Formula; Space group; System; Method; ΔE_f of the defect at midgap under optimal growth conditions for its formation [eV]; Formation energy of the interstitial with the Fermi level at midgap, referenced to the pure element [eV]
Sr3PdAs2; Pnma, orthorhombic; chlorine interstitial defect; the study of a defect (r2SCAN+rVV10, against HSE06's band edges); 1.87; -2.46